Computed values

Task: estimate the rev-vdW-DF2 result for the reaction acac* → CH3CCHC(CH3)O* + O* on Al-terminated Ni2Al3(10-11) (acac: acetylacetonate).
Answer: TS C···O distance (bond cleavage) 1.98 angstrom, modulus of the imaginary harmonic frequency of the transition structure on a rigid slab 161 cm⁻¹, net adsorbate charge at the transition state from Bader analysis -3.95 e and ZPE difference between transition state and initial state -0.08 eV